Simulation summary

1. Mg2AuCu3 (R-3m): SevenNet-0 (machine-learned potential) (remark: without LO-TO splitting) highest optical phonon frequency at Γ 296 cm⁻¹
2. cubic Cr2VW (Fm-3m): r2SCAN meta-GGA (remark: without LO-TO splitting) highest optical phonon frequency at Γ 318 cm⁻¹
3. tetragonal KO3Sn (P4mm): DFT (PBEsol) (remark: without LO-TO splitting) highest optical phonon frequency at Γ 628 cm⁻¹
4. monoclinic Au2LiNaPb2Te4 (P2): PET-OMat-S (machine-learned potential) (remark: without LO-TO splitting) highest optical phonon frequency at Γ 191 cm⁻¹